* CuPt-ordered AlGaAs₂: r²SCAN enthalpy of formation -0.5 eV per atom
* thortveitite-type V₂Cd₂O₇: r²SCAN enthalpy of formation -2.2 eV per atom
* Sn₇Ga₈NiF₄₀ (P1): r²SCAN enthalpy of formation -2.7 eV per atom
* Ti2C (R-3m): r²SCAN enthalpy of formation -0.7 eV per atom
* KMgAs (P4/nmm): r²SCAN enthalpy of formation -0.9 eV per atom
* CaSnTeO6 (P312): HSE enthalpy of formation -1.8 eV per atom
* Mo₈SnCa₇Sr₈Ba₈O₄₈ (F4̄3m): r²SCAN enthalpy of formation -2.9 eV per atom
* AgAuI4 (C2/c): r2SCAN+rVV10 enthalpy of formation -0.1 eV per atom
* CsCl-type InLa: r²SCAN enthalpy of formation -0.6 eV per atom
* BeZnTe₂ (I4̄2d): HSE enthalpy of formation -0.5 eV per atom
* V₄Ta₁₁ (P4₂/mnm): MS2 enthalpy of formation 0.0 eV per atom
* TbY2Ni (Pnma): r²SCAN enthalpy of formation -0.2 eV per atom
* CuNiSb₂ (P3̄m1): r²SCAN enthalpy of formation -0.1 eV per atom
* palmierite-type Nb₂Ba₃O₈ (R3̄m): HSE enthalpy of formation -3.0 eV per atom
* antiperovskite AuCa₃N: r²SCAN enthalpy of formation -0.8 eV per atom
* Sr23MgSn4O32 (Cmmm): r2SCANh enthalpy of formation -2.8 eV per atom
* AlHg₂CuTe₄ (Pmn2₁): r2SCAN+rVV10 enthalpy of formation -0.3 eV per atom
* Zr3AlO (Cmcm): r²SCAN enthalpy of formation -1.4 eV per atom
* CuMg₄ (I4/m): r²SCAN enthalpy of formation 0.0 eV per atom
* alpha-MnS (Fm-3m): r2SCAN+U+rVV10 enthalpy of formation -1.1 eV per atom [expt.: formation enthalpy -214.4 kJ/mol (298 K)]
* Li2Cr2O7 (C2/c): r²SCAN enthalpy of formation -2.0 eV per atom
* CrYSbO₆ (P3̄1c): r2SCAN+U enthalpy of formation -2.5 eV per atom
* BeSO4 (I-4): r2SCAN+rVV10 enthalpy of formation -2.0 eV per atom [expt.: formation enthalpy -1200.8 kJ/mol, or -2.0742 eV/atom (tetragonal, 298 K)]
* V5GaC2 (Immm): r²SCAN enthalpy of formation -0.5 eV per atom